Calculated properties

γ-brass Zn11Ir2
functional: DFT (r2SCAN)
ΔHf: -0.2 eV per atom

pyrite-type SiO2
functional: DFT (r2SCAN)
ΔHf: -2.5 eV per atom
observed: SiO2 (phase not stated): formation enthalpy -910.9 kJ/mol (298 K)

SnGe6Si (No. 121)
functional: hybrid DFT (HSE06)
ΔHf: 0.0 eV per atom

TaTe2 (No. 160)
functional: r2SCAN+D4
ΔHf: -0.4 eV per atom

PtNi2Co3 (No. 12)
functional: DFT (r2SCAN)
ΔHf: -0.1 eV per atom

Ru2TmLa2 (No. 139)
functional: DFT (r2SCAN)
ΔHf: -0.3 eV per atom

CeSc6In9B16O48 (No. 148)
functional: hybrid DFT (HSE06)
ΔHf: -2.6 eV per atom

MgAl2Te2S2 (C2)
functional: r2SCAN+rVV10
ΔHf: -1.0 eV per atom

Cu4MgLu (No. 216)
functional: DFT (r2SCAN)
ΔHf: -0.2 eV per atom

Zn3Ni8GeSi12 (No. 1)
functional: DFT (r2SCAN)
ΔHf: -0.3 eV per atom

Zn30OTe24S5 (No. 1)
functional: HSEsol
ΔHf: -0.6 eV per atom

RuRe4C3 (No. 187)
functional: DFT (r2SCAN)
ΔHf: 0.1 eV per atom

Dy3CdO2(BH4)2Br3F2 (P3)
functional: r2SCAN+rVV10
ΔHf: -1.6 eV per atom

AlCuBPN4 (No. 82)
functional: DFT (r2SCAN)
ΔHf: -0.8 eV per atom

InSc8Se3S9 (No. 164)
functional: DFT (r2SCAN)
ΔHf: -2.0 eV per atom

AlNaSiTeSe3 (No. 1)
functional: r2SCAN+rVV10
ΔHf: -0.8 eV per atom

cubic ZnO2
functional: DFT (r2SCAN)
ΔHf: -0.9 eV per atom
observed: formation enthalpy -300 kJ/mol

Na12C5N10 (No. 12)
functional: DFT (r2SCAN)
ΔHf: -0.5 eV per atom

PdLaGeO (No. 129)
functional: DFT (r2SCAN)
ΔHf: -2.0 eV per atom

LaMnSi3 (I4mm)
functional: SCAN
ΔHf: -0.4 eV per atom

SiC2N4 (No. 98)
functional: DFT (r2SCAN)
ΔHf: -0.2 eV per atom

AlFe2B4 (No. 71)
functional: DFT (r2SCAN)
ΔHf: -0.1 eV per atom

WTi2Zr2C5 (No. 12)
functional: DFT (r2SCAN)
ΔHf: -0.8 eV per atom

Bi5As11O23 (P1)
functional: r2SCAN+rVV10
ΔHf: -1.3 eV per atom

Zr2ThLi6N6 (No. 162)
functional: DFT (r2SCAN)
ΔHf: -1.2 eV per atom

LiSn2O6H3 (No. 31)
functional: r2SCAN+rVV10
ΔHf: -1.7 eV per atom

BiO(HCO3) (No. 12)
functional: r2SCAN+rVV10
ΔHf: -1.4 eV per atom

Y7AlGeSi7O28 (P1)
functional: PBE0
ΔHf: -3.2 eV per atom

TaSbO4 (C2/c)
functional: DFT (r2SCAN)
ΔHf: -2.4 eV per atom

Ba40NbGeBi14O16 (No. 139)
functional: r2SCAN+rVV10
ΔHf: -1.8 eV per atom

SnIr3Zr2ScTe2 (No. 8)
functional: r2SCAN+rVV10
ΔHf: -1.0 eV per atom

Sn2AuPt2Te2 (No. 164)
functional: DFT (r2SCAN)
ΔHf: -0.4 eV per atom